| formula | symmetry | system | theory | remark | result |
|---|---|---|---|---|---|
| Cu₂O | Pn3̄m, #224 | point defect Ru_Cu, Δμ_i = 0 for all elements, relative to the elemental phases | rev-vdW-DF2 with HSE06 band edges | not checked against measurements | formation energy (E_F = E_g/2) 2.37 eV; equilibrium charge state for a mid-gap Fermi level 0.00 e |
| diamond cubic Si | - | point defect Y_Si, charge 0, spin 1/2, about C1 symmetry, nucleus: Si with 4 Si at 2.34 to 2.36 Å, 5.27 Å from the atom with the most spin | r²SCAN on HSE06 geometries | sensitive to the k-mesh | Voronoi atomic spin population ρ 0.027 electrons |